Calculated properties

Within EAM (force field), AgPd3 (Pm-3m) is found to have a bulk modulus K of 172 GPa. As substituting for Si (next to 5 Si, 3 Ta and 2 Ti) in Ta3TiSi8 (C222) (6.25% As) was studied in DFT (PBEsol), where its N(E) within ~0.4 eV of EF equals 0.328 states/eV per atom. A neutral Cu interstitial defect in zinc-blende GaBi (32 atoms/cell) was studied in DFT (r2SCAN), where its N(E) within ~0.4 eV of EF equals 0.123 states/eV per atom. A two-dimensional (2D) nanosheet of CdI2-type SnSe2 (1 monolayer) was studied in r²SCAN+rVV10 (remark: doubtful: it includes the strain energy of another functional's geometry), where its ΔEf equals -0.37 eV per atom. Within PW91, a neutral Ge-site vacancy in tetragonal Si4C3Ge (No. 115) (32 atoms/cell) is found to have a N(E) within ~0.4 eV of EF of 0.146 states/eV per atom. orthorhombic ordered Ga0.75Al0.25N (No. 35) (with +1% equibiaxial strain applied parallel to (110)) was studied in DFT-LDA, where its lattice parameter a equals 6.230 Å, its unit-cell parameter b equals 6.332 Å and its unit cell dimension c equals 4.477 Å. Ta4Nb4SiCN4 (C222) was studied in MACE-MPA-0 (machine-learned potential), where its bulk modulus K equals 260 GPa. Within rev-vdW-DF2, a neutral Te-site vacancy in trigonal MoSeTe (No. 164) (24 atoms/cell) is found to have a mean outward relaxation of the nearest neighbours around the defect of -0.059 Å and a largest displacement magnitude among host-lattice atoms of 0.088 Å.